{"formula": "a regular C-C bond with added H and OH near the interface of SiO2 on the polar faces of 4H-SiC (model 4)", "case": "1.1 Å into the 4H-SiC from interface 1, the Si face, (0001), of 4H-SiC against SiO2", "xc": "DFT-r2SCAN", "remark": "one site in one model; a lower structure may be missing; the defect moves or rebonds away from this site; its depth differs with its charge; the same calculation in HSE06 missed its lab check", "transition level above valence band of 4H-SiC (+1/0) [eV]": 0.72}